DFT results

PBEsol (partly with r2SCAN force constants) + T-matrix and Boltzmann transport run on indium gallium zinc oxide (ZnInGaO4) [R3m, rhombohedral], arsenic on the gallium site (As_Ga), ordered model, charge +2, no free-carrier scattering, 1e20 defects/cm³, averaged over directions (remark: the same calculation in r2SCAN missed its lab check on dopants that give free carriers; the real, disordered material conducts heat much less well) finished: κ_lat at 300 K with the defects modeled as pure mass disorder = 23.2 W/mK